Simulation summary

## tetragonal ordered HgSe0.4Te0.6 (I-4m2, tetragonal)
PBE0 results
calculated direct gap Eg,dir: 0.436 eV

## cubic Cs4SnPb3Br12 (Im-3m, cubic)
r2SCAN results
D_calc: 4.484 g/cm³
average nearest-neighbor distance: 3.189 angstrom
cell parameter a: 11.82 angstrom
⟨d⟩ from the Sn site to its 6 NNs: 2.924 angstrom

## trigonal HfVC (P3m1, trigonal)
MACE-MPA-0 (machine-learned potential) results
E_form: -0.48 eV/atom

## orthorhombic BaO2 (Pnma, orthorhombic), P = 1.5 GPa
HSE06@PBE results
calculated E_gap: 5.28 eV

## trigonal ordered Sn0.25Ge1.75C (P3m1, trigonal)
PBEsol results
volume per atom: 15.9 Å³ per atom

## 413 MAX phase Ti4AlN3
PBEsol results
cell parameter a: 2.965 angstrom
lattice parameter c: 23.25 angstrom
D_calc: 4.885 g/cm³
average nearest-neighbor distance: 2.165 angstrom
smallest first-neighbour distance of titanium: 2.050 angstrom
maximum distance from Ti to its first-shell neighbors: 2.119 angstrom
lab value: a = 2.99, c = 23.38 Å (hexagonal, 298 K), density 4.6 g/cm³ (polycrystal, less than 1 vol% TiN)

## IrPt (P4/mmm)
PBE results
volume per atom: 15.0 Å³ per atom

## rhombohedral ordered Mg0.75Zn0.25Se (R-3m, rhombohedral)
PBE results
harmonic mean of the directional hole effective masses: 0.566 m0

## orthorhombic ordered Na0.5Li0.5Ge (Imm2, orthorhombic)
LDA results
DOS within ~0.2 eV of EF: 0.138 states/eV per atom

## HfPd3 (R-3m), on the lattice of HfNi3
r2SCAN results
average nearest-neighbor distance: 2.591 angstrom
⟨d⟩ from the Pd site to its 12 NNs: 2.609 angstrom

## cubic Ga4PN3 (P-43m, cubic), +1% isotropic strain within the (111) plane
PET-OMAD-S (machine-learned potential) results
volume per atom: 13.5 Å³ per atom

## orthorhombic ordered Si0.5Ge0.5 (Ama2, orthorhombic), under +3% shear between [001] and [010]
LDA results
E_strain: 4.295 meV atom⁻¹
shear component of the stress tensor: 2.223 GPa

## hexagonal Ca2PH (P-6m2, hexagonal), P = 6 GPa
SCAN results
volume per atom: 23.7 Å³ per atom

## Ba3SrSi8 (Cmmm), -0.8% biaxial strain in the (001) plane
PBEsol results
DOS within ~0.4 eV of EF: 0.519 states/eV per atom
E_strain: 1.189 meV atom⁻¹
avg. in-plane stress (+ = tension): -0.815 GPa

## monoclinic ordered In0.75Ga0.25N (Pm, monoclinic), under +1.2% shear between [010] and [100]
LDA results
remark: doubtful: the gap is so narrow that the bands may be crossed or inverted
calculated direct gap Eg,dir: 0.076 eV

## trigonal ordered In0.5Ga0.5Se (P3m1, trigonal), +1.5% isotropic strain within the (0001) plane
r2SCAN+D3(BJ) results
effective mass of electrons: 0.12 m0